First-principles data

At the rev-vdW-DF2 level, the band of the symmetric Si-C stretch of CH3 bonded to Si (mixed with the symmetric Si-O stretch of O bonded to two Si; one mode per cell) at the reacting site before the step O-SiMe3* + MoO2Cl2 → O-MoO2Cl* + SiMe3Cl (earlier: SiMe3(NMe2) binds at O-H and loses NMe2 as HNMe2) on hydroxylated (101) face of α-cristobalite SiO₂ with 4.9 OH nm⁻² present as single silanols (1.6 nm² surface cell) shows a ⟨d⟩ of the stretching bonds of 1.871 Å.
According to TASK, Al on In's site with added F near the interface of amorphous HfO2 on amorphous In2O3 (0.3 Å into the amorphous In2O3 from interface 1) (remark: one site in one model; one charge is only metastable; the glass itself may hold the carrier; the passivant doesn't stay bonded at the defect; includes a wider rearrangement of the stack; involves a charge at which the stack's own anions bond to each other; its depth differs with its charge; the same calculation in HSE06 missed its lab check) has a +1/0 CTL referenced to the VBM of amorphous In₂O₃ of -0.19 eV.
According to rev-vdW-DF2//r2SCAN+rVV10, the reaction Et* + H* → C2H6 (ligand's removal by adsorbed hydrogen; following C2H6 → Et* + H*) on bare Al(111) (1.10 nm² cell) (remark: not checked against measurements) has an activation energy of 0.89 eV and a reverse activation energy from the adsorbed products of 1.71 eV.
At the DD-r2SCAN level, Li replacing Ga paired with a Be interstitial (Li_Ga–Beᵢ) in wurtzite GaN (P6₃mc, no. 186) (M_tot = 1 μ_B at q = +1, M_tot = 0 μ_B at q = 0) (remark: it has rearranged away from the named sites; the same atoms are lower as another defect; such barriers missed their lab check, and real ones can be far lower) shows a classical barrier for electron capture at charge state +1 (configuration-coordinate diagram) of 2.10 eV.